Within transition-state theory on optB88-vdW//r2SCAN+rVV10, the reaction O-H* + RuO4 → O-RuO3(OH)* at a full inhibitor layer of butyltrihydroxysilane (bound by Si(nBu)(OH)3 + H* → SiC4H11O2* + H2O; 2.8 per nm²), less one molecule per cell, on amorphous SiO₂ with 4.1 OH/nm² (1.45 nm² slab cell, gas phase at 10 Pa) (remark: not checked against measurements; one patch of a glass that a learned potential made; the product can fall back, so it assumes a further step that takes 1 s; the slab has a lower form; with estimated vibrations) is found to have a common logarithm of the net per-site reaction rate in s⁻¹ at 150 °C, competition from other reactions ignored of -15.5, a common logarithm of the net per-site reaction rate in s⁻¹ at 250 °C, competition from other reactions ignored of -14.9 and a common logarithm of the net per-site reaction rate in s⁻¹ at 350 °C, competition from other reactions ignored of -14.4.
The reaction HfCl4 → HfCl3* + Cl* at a full inhibitor layer of butanethiol (bound by BuSH + OH* → C4H9S* + H2O; 3.3 per nm²) on amorphous HfO₂ with 6.7 OH/nm² (1.19 nm² slab cell, gas phase at 10 Pa) was studied in transition-state theory on rev-vdW-DF2//r2SCAN+rVV10 (remark: not checked against measurements; an unconfirmed saddle; one patch of a glass that a learned potential made; the product can fall back, so it assumes a further step that takes 1 s; with estimated vibrations), where its common logarithm of the net per-site reaction rate in s⁻¹ at 150 °C, competition from other reactions ignored equals -8.6, its common logarithm of the net per-site reaction rate in s⁻¹ at 250 °C, competition from other reactions ignored equals -9.1 and its common logarithm of the net per-site reaction rate in s⁻¹ at 350 °C, competition from other reactions ignored equals -9.8.